Task: estimate the rVV10 result for Zr2TaSe6 (C2/m) (remark: without LO-TO splitting).
Answer: ω_max(Γ) 245 cm-1

Q: What does SevenNet-0 (machine-learned potential) give for RuTlF6 (R-3m) (remark: without LO-TO splitting)?
A: The ω_max(Γ) is 578 cm-1.

Q: What does EAM (force field) give for Zr3Co2Cu (P4/mmm) (remark: without LO-TO splitting)?
A: The ω_max(Γ) is 225 cm-1.

Q: What does DFT-PBEsol give for Rh2Cu5 (C2/c) (remark: without LO-TO splitting)?
A: The ω_max(Γ) is 266 cm-1.

Q: What does EAM (force field) give for Co6Ni3Cu (Amm2) (remark: without LO-TO splitting)?
A: The ω_max(Γ) is 313 cm-1.

Q: What does DFT-PBEsol give for Sr4CaTe5 (I4/mmm) (remark: without LO-TO splitting)?
A: The ω_max(Γ) is 173 cm-1.

Task: estimate the Stillinger-Weber (force field) result for Cd3Zn2S2Te3 (R3m) (remark: without LO-TO splitting).
Answer: ω_max(Γ) 432 cm-1

Q: What does DFT-PBEsol give for LaMoO4 (C2/c) (remark: without LO-TO splitting)?
A: The ω_max(Γ) is 763 cm-1.

Task: estimate the DFT-PBEsol result for Ba2Pt6SiAs (R-3m) (remark: without LO-TO splitting).
Answer: ω_max(Γ) 439 cm-1

Task: estimate the PET-OMAD-S (machine-learned potential) result for AgIn2AsSe2 (I-4m2) (remark: without LO-TO splitting).
Answer: ω_max(Γ) 215 cm-1

Task: estimate the rVV10 result for Hf3ZrS2Se6 (Pm) (remark: without LO-TO splitting).
Answer: ω_max(Γ) 289 cm-1

Task: estimate the PET-MAD-S 1.6 (machine-learned potential) result for La8PtAu2 (C2/m) (remark: without LO-TO splitting).
Answer: ω_max(Γ) 120 cm-1

Q: What does PET-OMAD-S (machine-learned potential) give for Hf4MoPd3 (P4/mmm) (remark: without LO-TO splitting)?
A: The ω_max(Γ) is 199 cm-1.

Q: What does DFT-PBEsol give for TaAuAl (P4/nmm) (remark: without LO-TO splitting)?
A: The ω_max(Γ) is 265 cm-1.

Q: What does DFT-PBEsol give for TaMoAs2 (P-3m1) (remark: without LO-TO splitting)?
A: The ω_max(Γ) is 275 cm-1.

Q: What does PET-OMat-S+D3(BJ) (machine-learned potential) give for Zr2TiS3Se3 (Cm) (remark: without LO-TO splitting)?
A: The ω_max(Γ) is 333 cm-1.

Q: What does PET-OMAD-S+D3(BJ) (machine-learned potential) give for ZrSn2S6 (P-31m) (remark: without LO-TO splitting)?
A: The ω_max(Γ) is 337 cm-1.

Task: estimate the MACE-MPA-0+D3(BJ) (machine-learned potential) result for Ga5NPAs3 (Imm2) (remark: without LO-TO splitting).
Answer: ω_max(Γ) 381 cm-1

Task: estimate the PET-OMAD-S (machine-learned potential) result for LaRhPdIn2 (P4/nmm) (remark: without LO-TO splitting).
Answer: ω_max(Γ) 209 cm-1

Q: What does PET-OMAD-S (machine-learned potential) give for Hf2In4Ga (P4/mbm) (remark: without LO-TO splitting)?
A: The ω_max(Γ) is 195 cm-1.

Q: What does MACE-MPA-0 (machine-learned potential) give for HfTiSe4 (Imma) (remark: without LO-TO splitting)?
A: The ω_max(Γ) is 243 cm-1.

Q: What does DFT-PBEsol give for RhPtCu2 (R3m) (remark: without LO-TO splitting)?
A: The ω_max(Γ) is 256 cm-1.

Task: estimate the DFT-PBEsol result for CaAg2In (P63/mmc) (remark: without LO-TO splitting).
Answer: ω_max(Γ) 200 cm-1

Q: What does DFT-PBEsol give for TiTa2Ru4Al (R-3m) (remark: without LO-TO splitting)?
A: The ω_max(Γ) is 308 cm-1.

Task: estimate the DFT-PBEsol result for YMnGe (P4/nmm) (remark: without LO-TO splitting).
Answer: ω_max(Γ) 266 cm-1

Q: What does DFT-PBEsol give for NbW2Mo3 (Cmmm) (remark: without LO-TO splitting)?
A: The ω_max(Γ) is 267 cm-1.

Task: estimate the DFT-PBEsol result for Ba2MgS2I2 (I4/mmm) (remark: without LO-TO splitting).
Answer: ω_max(Γ) 362 cm-1

Task: estimate the DFT-PBEsol result for Ti4TaRu3Al2 (P4mm) (remark: without LO-TO splitting).
Answer: ω_max(Γ) 340 cm-1

Q: What does SevenNet-0 (machine-learned potential) give for V2IrC (R3m) (remark: without LO-TO splitting)?
A: The ω_max(Γ) is 570 cm-1.

Task: estimate the DFT-PBEsol result for SrLaCu2As2 (P-3m1) (remark: without LO-TO splitting).
Answer: ω_max(Γ) 229 cm-1

Q: What does DFT-PBEsol give for Sc4Pt2AgZn (R-3m) (remark: without LO-TO splitting)?
A: The ω_max(Γ) is 240 cm-1.

Q: What does PET-OMAD-S (machine-learned potential) give for BaMg2AuAg (I4mm) (remark: without LO-TO splitting)?
A: The ω_max(Γ) is 238 cm-1.